Calculated properties

formula & system & theory & remark & Nb–O distance for the scissile bond (attacked to departing atom) [angstrom] & Nb···Br separation of the attacked centre and the guest molecule's Br [angstrom] & d(Br_molecule–H_transferred) [angstrom] & interatomic distance between the departing O and the migrating H [angstrom] \\
\hline
Nb$_2$O$_5$ in the amorphous state & reaction Nb-O + HBr → Nb-Br + H-O of one molecule with one Nb-O bond, at one 2.15 Å Nb–O bond chosen for a low-energy product, with the attacked Nb bonded to 6 O and the leaving O bonded to 3 Nb at 100° and 103° to the bond, in the product & r²SCAN+rVV10 & a learned potential made the glass; other bonds change too; the molecule splits at another bond first; the attacked bond doesn't fully break & 2.15 & 2.46 & 3.06 & 1.00 \\